Calculated properties

According to r2SCAN+rVV10, a free-standing ZrO$_{2}$ slab (parent phase: non-polar orthorhombic Pbcn, orientation: (100), cation layers: 6) (planes indexed in a 5.0 Å × 5.6 Å × 5.2 Å cell, no surface passivation, after in-plane cell relaxation, using pre-relaxation areas) (remark: not checked against measurements; the Pbcn crystal isn't quite a minimum; the film left that phase as it relaxed, and what it became depends on the search) has an effective coordination number (ECN) in cation layer 1 from the surface, top and bottom averaged of 5.2, an effective coordination number (ECN) in cation layer 2 from the surface, top and bottom averaged of 6.7 and an effective coordination number (ECN) in cation layer 3 from the surface, top and bottom averaged of 6.7.

At the r2SCAN+rVV10 level, a cubic ZnO (100) slab model (rock salt, Fm-3m, 8 cation layers, no substrate) (2×2 slab model with a 36 Å² cross section, 4 H$_{2}$O added to each of its two faces) (remark: not checked against measurements) shows an effective coordination number (ECN) in cation layer 1 from the surface, top and bottom averaged of 5.4, an effective coordination number (ECN) in cation layer 2 from the surface, top and bottom averaged of 5.7, an effective coordination number (ECN) in cation layer 3 from the surface, top and bottom averaged of 6.0 and an effective coordination number (ECN) in cation layer 4 from the surface, top and bottom averaged of 6.0.

At the r2SCAN+rVV10 level, a free-standing (0001) La$_{2}$O$_{3}$ slab (hexagonal, P-3m1) comprising 4 cation layers ((2×2) cell, 1 groups of 3 O, each group replaced by 2 N, on each face per 53 Å² cell, indexed on a 3.9 × 3.9 × 6.1 Å cell) (remark: not checked against measurements) shows an effective coordination number (ECN) in cation layer 1 from the surface, top and bottom averaged of 4.4 and an effective coordination number (ECN) in cation layer 2 from the surface, top and bottom averaged of 5.5.

According to r2SCAN+rVV10, a free-standing (110) film of 4 cation layers cut from α-PbO2-type (Pbcn) GeO2 (indexed on a 4.3 × 5.3 × 4.8 Å cell, with 3 H2O taken up on each face per 33 Å² cell) (remark: not checked against measurements) has an effective coordination number (ECN) in cation layer 1 from the surface, top and bottom averaged of 5.9 and an effective coordination number (ECN) in cation layer 2 from the surface, top and bottom averaged of 6.0.

At the r2SCAN+rVV10 level, a free-standing (100) film of 8 cation layers cut from polar orthorhombic (Pmn21) HfO2 (indexed on a 3.4 × 5.1 × 3.8 Å cell, with 3 H2O taken up on each face per 39 Å² cell) (remark: not checked against measurements) shows an effective coordination number (ECN) in cation layer 1 from the surface, top and bottom averaged of 6.2, an effective coordination number (ECN) in cation layer 2 from the surface, top and bottom averaged of 6.8, an effective coordination number (ECN) in cation layer 3 from the surface, top and bottom averaged of 6.7 and an effective coordination number (ECN) in cation layer 4 from the surface, top and bottom averaged of 6.7.

According to r2SCAN+rVV10, an unsupported 8-cation-layer (011) slab cleaved from ferroelectric o-Hf$_{0.5}$Zr$_{0.5}$O$_{2}$ (Pca21) (polarization along c, alternating Hf and Zr planes, 1 O replaced by NH per 37 Å² cell on each surface) (remark: not checked against measurements; it may have no barrier to the lower form; only metastable) has an effective coordination number CN_eff for cation plane 1, starting from the surface with positive polarization charge of 5.3, an effective coordination number CN_eff for cation plane 2, starting from the surface with positive polarization charge of 6.5, an effective coordination number CN_eff for cation plane 3, starting from the surface with positive polarization charge of 6.4, an effective coordination number CN_eff for cation plane 4, starting from the surface with positive polarization charge of 6.2, an effective coordination number CN_eff for cation plane 5, starting from the surface with positive polarization charge of 6.6 and an effective coordination number CN_eff for cation plane 6, starting from the surface with positive polarization charge of 6.8.